Simulation summary

When RuNi2Al3 (P-3m1, No. 164) ((11-20)-plane biaxial strain: -0.75%) is calculated with MACE-MPA-0 (machine-learned potential), the mean atomic volume is 12.5 Å^3/atom. When CrPt9Au2 (P4/mmm, No. 123) is calculated with MS1, the D(E) averaged from about 0.4 eV below to about 0.4 eV above E_F is 0.994 states/eV per atom, the spin polarization near the Fermi level is 10.64 % and the maximum local spin moment is 2.685 μ_B. We ran TM on C3H9ClSi (P21/m) (at 4 GPa) and found that its electron band mass is 1.13 m_e. When V2MoGe2 (P4/mbm) (-1% biaxial strain in the (110) plane) is calculated with HSEsol, the mean atomic volume is 13.6 Å^3/atom. When SbGaO3 (R3m, No. 160) is calculated with MS2 (remark: doubtful: it includes the strain energy of another functional's geometry), the ΔH_f is -1.65 eV atom⁻¹. We ran PET-OMat-S (machine-learned potential) on Ga2Al3As4Sb (Imm2, No. 44) and found that its G_H is 36.62 GPa, its Young's modulus E in the Hill approximation is 91.34 GPa, its Poisson's ratio ν_H in the Hill approximation is 0.247, its empirical-model Hv is 5.529 GPa, its longitudinal sound velocity v_l (polycrystalline) is 5.045 km/s and its transverse elastic wave velocity in the polycrystal is 2.923 km/s. When WPt3 (Pm-3n) is calculated with hybrid DFT (HSE06), the theoretical VBM–CBM gap is 0.00 eV. We ran DFT (PBEsol) on MnIrZn4 (C2/m, No. 12) (uniaxial [100] strain of +0.5%) and found that its D(E) averaged from about 0.4 eV below to about 0.4 eV above E_F is 0.356 states/eV per atom, its maximum local spin moment is 3.509 μ_B, its E(ε) − E(0) is 0.187 meV/atom and its uniaxial stress (+ tensile, − compressive) is 0.904 GPa. When B2PN (Cmm2, No. 35) (ordered Pmm2 structure with 67% unlike-atom pairs) is calculated with r2SCAN+rVV10, the crystallographic density D_x is 2.147 g cm⁻³ and the mean nearest-neighbour distance is 1.558 angstrom. When Ag2CuAsSe4 (Aem2, No. 39) is calculated with DFT (PBEsol), the mean atomic volume is 23.6 Å^3/atom. We ran hybrid DFT (HSE06) on AuIn (P21/m) and found that its mean atomic volume is 21.1 Å^3/atom. We ran DFT (PBEsol) on Zr4Rh4Sb3As (P-43m, No. 215) and found that its mean atomic volume is 19.9 Å^3/atom. When CdMg7S6Se2 (P3m1, No. 156) is calculated with SevenNet-l3i5 (machine-learned potential), the mean atomic volume is 24.4 Å^3/atom. When MnNi2Al4 (R-3m) is calculated with SevenNet-0 (machine-learned potential), the lowest ω_opt(Γ) (< 0 if imaginary) is 109.7 1/cm. When Ta2FeSi2 (P4/mbm) (at 4 GPa) is calculated with mBJ, the theoretical VBM–CBM gap is 0.00 eV. When CdGa4As4Se (Cm, No. 8) is calculated with DFT (PBEsol) (remark: doubtful: it relaxed to a cell whose proportions differ from the given one's by over 8%), the mean atomic volume is 23.6 Å^3/atom. When Ge3SeTe2 (Pmmn) (-2.4% uniaxial strain along [100]) is calculated with hybrid DFT (HSE06), the theoretical smallest valence-to-conduction band gap at the same k-point is 0.637 eV. We ran MACE-MPA-0 (machine-learned potential) on W2RhNi8 (C2/m, No. 12) and found that its G_H is 97.59 GPa, its Young's modulus E in the Hill approximation is 256.1 GPa, its Poisson's ratio ν_H in the Hill approximation is 0.312, its longitudinal sound velocity v_l (polycrystalline) is 5.512 km/s, its transverse elastic wave velocity in the polycrystal is 2.880 km/s and its Debye temperature from elastic constants is 418.3 K. When PbGe2SSe2 (Imm2, No. 44) (external pressure of 6 GPa) is calculated with DFT (PBEsol) (remark: doubtful), the index of refraction n for 589 nm light is 5.545. We ran DFT-LDA on Ge3Si2C3 (P-6m2, No. 187) (remark: doubtful: it includes the strain energy of another functional's geometry) and found that its ΔH_f is 1.28 eV atom⁻¹. When Mo2Pt2Se5Te3 (P3m1, No. 156) is calculated with r2SCAN+rVV10, the C44 is 13.83 GPa and the Poisson's ratio ν_H in the Hill approximation is 0.254. We ran hybrid DFT (HSE06) on Sc4Mn2Fe2Si3Ge (Pm) (+3% biaxial strain in the (010) plane, other dimensions held) and found that its D(E) averaged from about 0.4 eV below to about 0.4 eV above E_F is 0.314 states/eV per atom, its spin polarization near the Fermi level is -47.49 % and its maximum local spin moment is 4.050 μ_B. We ran DFT (PBEsol) on Zr3Bi2As (Cmcm, No. 63) and found that its D(E) averaged from about 0.4 eV below to about 0.4 eV above E_F is 0.554 states/eV per atom, its G_H is 65.88 GPa, its Young's modulus E in the Hill approximation is 163.9 GPa, its Poisson's ratio ν_H in the Hill approximation is 0.244, its longitudinal sound velocity v_l (polycrystalline) is 4.547 km/s and its transverse elastic wave velocity in the polycrystal is 2.646 km/s. We ran hybrid DFT (HSE06) on Hf4ZrSe8Te2 (P3m1, No. 156) and found that its D(E) averaged from about 0.4 eV below to about 0.4 eV above E_F is 0.115 states/eV per atom.